Calculated properties

r2SCAN gives MgBeSn2P4 (I-4) a Mg-projected ⟨ωph⟩ of 266 cm-1, a Be-projected ⟨ωph⟩ of 443 cm-1, a Sn-projected ⟨ωph⟩ of 137 cm-1 and a P-projected ⟨ωph⟩ of 284 cm-1.
r2SCAN+rVV10 predicts that InGaAlSb3 (Imm2) has an In-projected ⟨ωph⟩ of 120 cm-1, a Ga-projected ⟨ωph⟩ of 157 cm-1, an Al-projected ⟨ωph⟩ of 273 cm-1 and a Sb-projected ⟨ωph⟩ of 124 cm-1.
r2SCAN predicts that SrCa2S3 (P-3m1) has a Sr-projected ⟨ωph⟩ of 127 cm-1, a Ca-projected ⟨ωph⟩ of 180 cm-1 and a S-projected ⟨ωph⟩ of 210 cm-1.
r2SCAN gives MgNbOsAl (F-43m) a Mg-projected ⟨ωph⟩ of 302 cm-1, a Nb-projected ⟨ωph⟩ of 208 cm-1, an Os-projected ⟨ωph⟩ of 131 cm-1 and an Al-projected ⟨ωph⟩ of 292 cm-1.
r2SCAN predicts that BiAlTeO6 (P312) has a Bi-projected ⟨ωph⟩ of 93 cm-1, an Al-projected ⟨ωph⟩ of 414 cm-1, a Te-projected ⟨ωph⟩ of 262 cm-1 and an O-projected ⟨ωph⟩ of 463 cm-1.
r2SCAN gives Tm2O2S (P-3m1) a Tm-projected ⟨ωph⟩ of 139 cm-1, an O-projected ⟨ωph⟩ of 439 cm-1 and a S-projected ⟨ωph⟩ of 253 cm-1.
r2SCAN+rVV10 predicts that KGdGeS4 (P21) has a K-projected ⟨ωph⟩ of 99 cm-1, a Gd-projected ⟨ωph⟩ of 101 cm-1, a Ge-projected ⟨ωph⟩ of 217 cm-1 and a S-projected ⟨ωph⟩ of 235 cm-1.
r2SCAN predicts that GaAsO4 (C2221) has a Ga-projected ⟨ωph⟩ of 246 cm-1, an As-projected ⟨ωph⟩ of 334 cm-1 and an O-projected ⟨ωph⟩ of 483 cm-1.
r2SCAN predicts that Cs2CdV2O6Cl2 (Cm) has a Cs-projected ⟨ωph⟩ of 55 cm-1, a Cd-projected ⟨ωph⟩ of 103 cm-1, a V-projected ⟨ωph⟩ of 407 cm-1, an O-projected ⟨ωph⟩ of 419 cm-1 and a Cl-projected ⟨ωph⟩ of 125 cm-1.
r2SCAN predicts that Y2O2(CO3) (Cmcm) has an Y-projected ⟨ωph⟩ of 187 cm-1, a C-projected ⟨ωph⟩ of 1021 cm-1 and an O-projected ⟨ωph⟩ of 478 cm-1.
r2SCAN gives β-BiTaO4 a Bi-projected ⟨ωph⟩ of 98 cm-1, a Ta-projected ⟨ωph⟩ of 178 cm-1 and an O-projected ⟨ωph⟩ of 412 cm-1.
r2SCAN gives AuGaS2 (R-3m) an Au-projected ⟨ωph⟩ of 72 cm-1, a Ga-projected ⟨ωph⟩ of 152 cm-1 and a S-projected ⟨ωph⟩ of 291 cm-1.
r2SCAN gives Mg2GaCr3S8 (R-3m) a Mg-projected ⟨ωph⟩ of 266 cm-1, a Ga-projected ⟨ωph⟩ of 149 cm-1, a Cr-projected ⟨ωph⟩ of 235 cm-1 and a S-projected ⟨ωph⟩ of 263 cm-1.
r2SCAN gives scheelite-type ZrGeO4 a Zr-projected ⟨ωph⟩ of 230 cm-1, a Ge-projected ⟨ωph⟩ of 292 cm-1 and an O-projected ⟨ωph⟩ of 492 cm-1.
r2SCAN+rVV10 predicts that CaSb4Te7 (P-3m1) has a Ca-projected ⟨ωph⟩ of 165 cm-1, a Sb-projected ⟨ωph⟩ of 90 cm-1 and a Te-projected ⟨ωph⟩ of 90 cm-1.
r2SCAN gives BiScIrO6 (P-31c) an average phonon frequency of 334 cm-1, a first-moment Debye temperature of 640 K, a largest gap in the phonon spectrum of 41 cm-1, a zero-point energy (ZPE) of 62.0 meV atom⁻¹ and a specific heat cv at 298 K of 0.324 kJ/(kg K).
r2SCAN gives CuAlCr4Se8 (F-43m) a Cu-projected ⟨ωph⟩ of 125 cm-1, an Al-projected ⟨ωph⟩ of 296 cm-1, a Cr-projected ⟨ωph⟩ of 226 cm-1 and a Se-projected ⟨ωph⟩ of 162 cm-1.
r2SCAN+U predicts that MnCrAsO6 (P42nm) has a Mn-projected ⟨ωph⟩ of 343 cm-1, a Cr-projected ⟨ωph⟩ of 333 cm-1, an As-projected ⟨ωph⟩ of 300 cm-1 and an O-projected ⟨ωph⟩ of 514 cm-1.
r2SCAN gives Ca2ZnHfS5 (Cmc21) a Ca-projected ⟨ωph⟩ of 157 cm-1, a Zn-projected ⟨ωph⟩ of 143 cm-1, a Hf-projected ⟨ωph⟩ of 106 cm-1 and a S-projected ⟨ωph⟩ of 240 cm-1.
r2SCAN predicts that BaMg2Hf2O7 (I4/mmm) has a Ba-projected ⟨ωph⟩ of 98 cm-1, a Mg-projected ⟨ωph⟩ of 315 cm-1, a Hf-projected ⟨ωph⟩ of 167 cm-1 and an O-projected ⟨ωph⟩ of 410 cm-1.
r2SCAN predicts that Ti3Sb (Pm-3n) has a Ti-projected ⟨ωph⟩ of 200 cm-1 and a Sb-projected ⟨ωph⟩ of 132 cm-1.
r2SCAN+U gives Mn2VF6 (P42/mnm) a Mn-projected ⟨ωph⟩ of 201 cm-1, a V-projected ⟨ωph⟩ of 259 cm-1 and a F-projected ⟨ωph⟩ of 274 cm-1.
r2SCAN gives GdFe4B (P6/mmm) a Gd-projected ⟨ωph⟩ of 113 cm-1, a Fe-projected ⟨ωph⟩ of 214 cm-1 and a B-projected ⟨ωph⟩ of 489 cm-1.
r2SCAN+U gives AgCrF6 (P-1) an Ag-projected ⟨ωph⟩ of 139 cm-1, a Cr-projected ⟨ωph⟩ of 365 cm-1 and a F-projected ⟨ωph⟩ of 308 cm-1.